First-principles data

| Crystal | Symmetry | Method | Fermi-level density of states [per eV per atom] |
|---|---|---|---|
| Hf3Pd2Zn3 | P-62m | r2SCAN | 0.71 |
| Hf3PtC | Cmcm | r2SCAN | 0.47 |